Calculated properties

SiO₂ (amorphous, Si-CH₃ coverage 4.1 nm⁻²), etch step (*O)3Si(CH3) + HF(g) + NH3(g) → (*O)2SiF(CH3) + *OH + NH3(g) (HF breaking the Si-O back bond, with NH3 as the proton's relay), at the Si that starts bonded to O at 1.61, O at 1.64, O at 1.66 and C at 1.84 Å, whose 1.66 Å bond breaks, 1.45 nm² cell by rev-vdW-DF2//r²SCAN+rVV10 (remark: not checked against measurements; may include the release of crowding strain; one patch of a glass that a learned potential made; one site of one small amorphous model) => reaction energy ΔE_r (free reactants → free products) -1.59 eV, E(adsorbed products) − E(separated reactants) -2.34 eV
reaction TiCpCl* → Ti(Cp)* + Cl* on Al-terminated γ-TiAl(110) by rev-vdW-DF2 (remark: this method puts whole depositions too far uphill) => surface reaction energy ΔE, each adsorbate in its own cell 0.23 eV
SiH₂SiH₂_ad → 2 SiH₂_ad on Mo(111) by RPBE//rev-vdW-DF2 (remark: not checked against measurements) => surface reaction energy ΔE, each adsorbate in its own cell -1.25 eV
pristine Cu(111), reaction SiMe2(nBu)(NMe2) → SiMe2(nBu)* + NMe2* (SiMe2(nBu)(NMe2) = butyl(dimethylamino)dimethylsilane), 1.48 nm² cell by rev-vdW-DF2//r²SCAN+rVV10 (remark: not checked against measurements) => reaction energy with the products still adsorbed, referenced to the separated reactants -0.28 eV
reaction Ru(CH3C(CH)CHC(CH2)CH3)(dmpd)* → Ru(dmpd)* + CH3C(CH)CHC(CH2)CH3* on Ru(0001), dmpd: 2,4-dimethylpentadienyl by r²SCAN+rVV10//rev-vdW-DF2 (remark: this method puts whole depositions too far uphill) => surface reaction energy ΔE, each adsorbate in its own cell -0.57 eV
SiHF* → SiH* + F* on the Si/Ti-terminated C54-TiSi₂(131) surface (lattice parameters a < b < c) by rev-vdW-DF2 (remark: not checked against measurements) => surface reaction energy ΔE, each adsorbate in its own cell -0.67 eV
hydrogenated amorphous silicon carbide (SiC:H) with 42% H (modelled as Si40C44H60), reaction Si-CH3 + HF → Si-F + CH4 of one molecule with one Si-CH3 bond, at one 1.88 Å bond picked as typical, with the attacked Si bonded to 4 C, and the leaving C to 3 H and 1 Si at angles of 106°, 108° and 120° to the bond by rev-vdW-DF2 on r²SCAN+rVV10 geometries (remark: the same calculation in r2SCAN+rVV10 missed its lab check on reaction energies; the glass is a bond-switching model) => ΔE_r (free gas + empty glass → reacted glass + free gaseous byproduct, < 0 if favorable) -1.58 eV
SiFI* → SiI* + F* on the Si-terminated Mo₃Si(110) surface by rev-vdW-DF2 (remark: not checked against measurements) => surface reaction energy ΔE, each adsorbate in its own cell 0.26 eV
α-AlF3(01-12) at its fivefold site, ligand transfer F* + BCl3 → Cl* + BFCl2, which hands Cl to a top Al atom (originally bonded to 5 F), 1.92 nm² cell by rev-vdW-DF2//r²SCAN+rVV10 (remark: not checked against measurements; the ligand ends on another atom) => reaction energy ΔE = E(separated products) − E(separated reactants) -0.21 eV, E_des(product) 0.13 eV
pristine W(110), reaction ZrCl4 → ZrCl3* + Cl* at a full inhibitor layer of aniline (bound by aniline → C6H6N* + ½ H2; 2.0 per nm²), 1.48 nm² cell by optB88-vdW//r²SCAN+rVV10 (remark: not checked against measurements; other bonds change too; the reference layer relaxed to a lower form) => reaction energy with the products still adsorbed, referenced to the separated reactants -2.08 eV
reaction Ta(N(CH3)2)2(NH)* → Ta(HN(CH3)2)(N(CH3)2)N* on N-terminated ε-TaN(10-11) by optB88-vdW//rev-vdW-DF2 (remark: this method puts whole depositions too far uphill) => surface reaction energy ΔE, each adsorbate in its own cell 0.52 eV
SiBr₂CH₃* → CH₃* + SiBr₂* on Si-terminated NbSi₂(101̄2) by r²SCAN+rVV10//rev-vdW-DF2 (remark: not checked against measurements) => surface reaction energy ΔE, each adsorbate in its own cell -0.10 eV